Crystal	Symmetry	measured	Functional	Result
Pd₃Sr₂Sb₄	I4/mmm, no. 139	-	Eliashberg theory (on r²SCAN's linear response, with PBEsol's spin-orbit correction)	coherence length without defects in r2SCAN, with any correction for spin-orbit coupling 402 nm; product of λ and the phonons' mean square energy in r2SCAN, with any correction for spin-orbit coupling 61 meV²; logarithmic mean energy of the phonons that couple in r2SCAN, with any correction for spin-orbit coupling 6.4 meV
CdSiN₂	Pna2₁, no. 33	-	r²SCAN+D4	density 5.96 g/cm³; energy above competing phases -3 meV/atom
B-diniobium pentoxide	-	density = 5.29 g/cm³ (B, X-ray); Nb2O5 (amorphous): band gap = 3.4 eV; Nb2O5 (orthorhombic, Pbam): band gap = 3.5 eV	HSE	computed least direct gap 4.27 eV; computed band gap with spin-orbit coupling 4.11 eV; density 5.24 g/cm³; energy above competing phases 20 meV/atom
ilmenite CdTiO3	R-3	-	r²SCAN	lattice thermal conductivity along a at 300 K by the Boltzmann equation in r2SCAN 6.47 W/(m K); lattice thermal conductivity along b at 300 K by the Boltzmann equation in r2SCAN 6.47 W/(m K); lattice thermal conductivity along c at 300 K by the Boltzmann equation in r2SCAN 5.59 W/(m K); free path beyond which half of the heat is carried at 300 K by the Boltzmann equation in r2SCAN 57.6 nm; mean lattice thermal conductivity with one isotope of each element at 300 K by the Boltzmann equation in r2SCAN 6.23 W/(m K); share of the heat-carrying phonons' scattering that is by four-phonon collisions at 300 K by the Boltzmann equation in r2SCAN 7.7 %